Calculated properties

Within r2SCAN+U, GdU₂O₆ (Imm2) is found to have a B0 of 197 GPa.
Within a learned potential, which relaxed it where DFT didn't, Cs4Pb3P4S15 (P1) is found to have an average atomic volume at the MLIP-relaxed geometry of 27.92 A^3/atom, a formation energy of the structure optimised solely with a machine-learnt potential of -0.764 eV per atom and a ML-potential energy above competing phases at the potential's own optimised structure of 46 meV atom⁻¹.
VMnP (Pnma) (transition: Néel) was studied in PBE, where its energy cost of spin disorder equals 68 meV per spin, its ratio of spin-disordered to spin-ordered local moment magnitude equals 87 % and its pressure change on spin disordering equals -0.5 GPa.
Li₄Pt₂SnSi (P4̄m2) was studied in r2SCAN, where its formation energy equals -0.69 eV per atom.